Formula	Symmetry	Functional	Remark	Formation energy [eV per atom]
ZnSnAsSb	R3m, No. 160	revTPSS	doubtful: it includes the strain energy of another functional's geometry	-0.03